| formula | symmetry | system | method | remark | result |
|---|---|---|---|---|---|
| Mn5Fe5Si6 (manganese iron silicide) | Amm2, No. 38 | (100) slab | r2SCAN | - | Ead of O using r²SCAN -0.775 eV |
| TiNiSi-type OsNbSi | - | (112) slab | r2SCAN | - | work function Φ 4.68 eV |
| Zr3O3N2 | Cmcm | V on Zr's site | r2SCAN, against HSE06's band edges | - | donor transition level below the conduction band minimum 2.13 eV; acceptor CTL w.r.t. VBM 2.51 eV; ionization energy of the deepest defect level, measured from the nearer band edge 1.95 eV |
| PbZrO3 (lead zirconium oxide) | Amm2, No. 38 | - | r2SCAN+rVV10 | - | heat of formation -2.75 eV/atom |
| W2N3 | P63/mmc | - | r2SCAN+D4 | - | energy of exfoliation 32.8 meV/Å^2; depth of the highest occupied state below the vacuum level in an isolated layer 7.175 eV; total magnetic moment per area of an isolated single layer 0 μB per nm²; calculated bandgap difference ΔEg (isolated layer minus bulk crystal) 0.00 eV; vacuum potential step across an isolated monolayer 0.00 eV |
| AgCu2AsTe4 | I-42m | - | r2SCAN | - | heat of formation -0.06 eV/atom |
| Ru2SiB2 | I4/mmm, No. 139 | (101) slab | r2SCAN | - | work function Φ 4.89 eV |
| Nb8Ti8LuSb7O48 | P1, No. 1 | - | r2SCANh | - | heat of formation -2.73 eV/atom |
| MgZrO3 (magnesium zirconium oxide) | R-3, No. 148 | interstitial Na | r2SCAN, against HSE06's band edges | - | donor transition level below the conduction band minimum 0.97 eV; ionization energy of the deepest defect level, measured from the nearer band edge 0.97 eV |
| FeCoSi2 (iron cobalt silicide) | P21, No. 4 | (100) slab | r2SCAN | on (100), O next to Si, H to Fe | dissociative adsorption barrier of gas-phase H2O (r2SCAN) 0.19 eV; activation barrier Ea for H2O(ads) dissociation calculated with the r2SCAN functional 0.84 eV; r2SCAN transition-state energy for H2O dissociation 0.19 eV |
| Sr2Pd4In3 | Cmce | (021) surface | the study of adsorption in HSE06 (starting from r2SCAN's structures) | - | hydrogen adsorption energy calculated with the HSE06 hybrid functional -0.47 eV; sulfur adsorption energy calculated with the HSE06 hybrid functional -2.074 eV; difference in adsorption energies (H minus S) at the HSE06 level 1.61 eV |
| HfMoAl | Imma | (010) surface | r2SCAN | - | surface energy σ 2.35 J m-2 |